the aqueous conversion of [La(SO4)(H2O)7]⁺ (capped square antiprismatic, singlet, ligand bound by 2 sulfuryl O) to [La(SO4)(H2O)7]⁺ (square antiprismatic, singlet, ligand bound by 1 sulfuryl O), ligand, in any protonation state: sulfate
functional: ωB97M-V/SMD//B3LYP-D4 with no outer waters
remark: not checked against measurements
standard ΔG at 25 °C: 10.3 kJ mol⁻¹

aqueous conversion of [MoF3(OH)3]²⁻ (octahedral, triplet) to [MoOF3(OH)]²⁻ (trigonal bipyramidal, singlet), equation balanced using liquid H2O
functional: ωB97M-V/SMD//B3LYP-D4 with no outer waters
remark: not checked against measurements; a species may have a lower form
standard ΔG at 25 °C: 41.1 kJ mol⁻¹

aqueous conversion of [Hf(C5H7O2)(OH)(H2O)4]²⁺ (pentagonal bipyramidal, singlet, ligand bound by 2 carbonyl O) to [Hf(C5H7O2)(OH)(H2O)5]²⁺ (dodecahedral, singlet, ligand bound by 2 carbonyl O), balanced by liquid water; ligand, in any protonation state: acetylacetonate
functional: ωB97M-V/SMD//B3LYP-D4 with no outer waters
remark: not checked against measurements
standard ΔG at 25 °C: 11.7 kJ mol⁻¹

aqueous conversion of [In(HS)(H2O)5]²⁺ (distorted octahedral, singlet) to [In(HS)(H2O)6]²⁺ (pentagonal bipyramidal, singlet), balanced by liquid water; ligand, in any protonation state: sulfide
functional: LC-ωPBE-D3(BJ)/SMD//B3LYP-D4 with no outer waters
remark: not checked against measurements
standard ΔG at 25 °C: 23.6 kJ mol⁻¹

aqueous conversion of [Al(C2H6O2)(H2O)5]³⁺ (octahedral, singlet, ligand bound by 1 alcohol OH, protonated at alcohol O and coordinated alcohol O) to [Al(C2H6O2)(H2O)4]³⁺ (octahedral, singlet, ligand bound by 2 alcohol OH, protonated at coordinated alcohol O ×2), balanced by liquid water; ligand, in any protonation state: ethylene glycol
functional: r2SCAN-D4/SMD//B3LYP-D4 with no outer waters
remark: not checked against measurements
standard ΔG at 25 °C: 12.2 kJ mol⁻¹

aqueous reaction taking the octahedral singlet complex [VCl5(H2O)] to the trigonal bipyramidal singlet complex [VCl5], equation balanced using liquid H2O
functional: r2SCAN-D4/SMD//B3LYP-D4 with no outer waters
remark: not checked against measurements
standard ΔG at 25 °C: 21.7 kJ mol⁻¹

the aqueous conversion of [Zr(NH3)(OH)2(H2O)5]²⁺ (dodecahedral, singlet) to [Zr(NH3)(OH)2(H2O)3]²⁺ (octahedral, singlet), balanced by liquid water
functional: PBE0-D3(BJ)/SMD//B3LYP-D4 with no outer waters
remark: not checked against measurements
standard ΔG at 25 °C: -26.7 kJ mol⁻¹

aqueous conversion of [TiO(C3H2O4)(H2O)3] (distorted octahedral, singlet, ligand bound by 2 carboxyl O) to [Ti(C3H2O4)(OH)2(H2O)2] (octahedral, singlet, ligand bound by 2 carboxyl O), balanced by liquid water; ligand, in any protonation state: malonate
functional: LC-ωPBE-D3(BJ)/SMD//B3LYP-D4 with no outer waters
remark: not checked against measurements
standard ΔG at 25 °C: 2.0 kJ mol⁻¹